We ran DFT (r2SCAN) on a Si DB (N_3 back-bonds) with added O, Si3N4 on polar Al0.25Ga0.75N, near-interface (N-face (000-1) Al0.25Ga0.75N/a-Si3N4 interface 2, 1.0 Å into the Si3N4) (remark: one site in one model; the site was built around H, so may be tight; a lower structure may be missing; the passivant also bonds to other atoms; not checked against measurements) and found that its binding energy (positive if bound) relative to a free O atom (charge 0 before and after) is 5.81 eV, its binding energy (positive if bound) relative to a free O atom (charge -1 before and after) is 8.12 eV, its binding energy (positive if bound) relative to a free O atom (Fermi level at mid-gap of Al0.25Ga0.75N) is 5.55 eV and its binding energy (positive if bound) relative to a free O atom (Fermi level at the CBM of Al0.25Ga0.75N) is 8.09 eV.

When an N vacancy with added O near the interface of SiO2 on Si3N4 (1.8 Å into the amorphous Si3N4 from interface 1) is calculated with HISS (remark: one site in one model; the defect moves or rebonds away from this site; not checked against measurements), the binding energy (positive if bound) relative to a free O atom (charge +1 before and after) is 7.88 eV, the binding energy (positive if bound) relative to a free O atom (charge 0 before and after) is 7.70 eV, the binding energy (positive if bound) relative to a free O atom (Fermi level at the VBM of amorphous Si3N4) is 7.88 eV and the binding energy (positive if bound) relative to a free O atom (Fermi level at mid-gap of amorphous Si3N4) is 7.88 eV.

We ran hybrid DFT (HSE06) on an N vacancy with added O near the interface of HfO2 on GaN(0001) (1.5 Å into the GaN from interface 1, the Ga face, (0001), of GaN against HfO2) (remark: one site in one model; the defect moves or rebonds away from this site; includes a wider rearrangement of the stack; its depth differs with its charge; not checked against measurements) and found that its binding energy (positive if bound) relative to a free O atom (Fermi level at the CBM of GaN) is 6.17 eV.

When an S vacancy with added O near the interface of amorphous Al2O3 on monolayer MoS2 (at a depth of 1.5 Å in single-layer MoS2 from interface 1) is calculated with HSE06+D3(BJ) (remark: one site in one model; not checked against measurements), the binding energy (positive if bound) relative to a free O atom (charge 0 before and after) is 6.88 eV, the binding energy (positive if bound) relative to a free O atom (Fermi level at the VBM of monolayer MoS2) is 6.77 eV, the binding energy (positive if bound) relative to a free O atom (Fermi level at mid-gap of monolayer MoS2) is 6.88 eV and the binding energy (positive if bound) relative to a free O atom (Fermi level at the CBM of monolayer MoS2) is 6.09 eV.

When a near-interface N vacancy with incorporated O in the Si3N4/Si(001) stack (at a depth of 0.3 Å in amorphous Si3N4 from interface 1) is calculated with HISS (remark: one site in one model; the carrier is trapped on other atoms nearby; the defect moves or rebonds away from this site; includes a wider rearrangement of the stack; its depth differs with its charge; not checked against measurements), the binding energy (positive if bound) relative to a free O atom (Fermi level at mid-gap of Si) is 10.43 eV.